DFT results

| Crystal | Symmetry | Method | Mean electronic relative permittivity | Long-wavelength refractive index (mean over directions) |
|---|---|---|---|---|
| ordered LiSn0.5Ge0.5SeS | Fmm2, #42 | EV93 | 7.091 | 2.663 |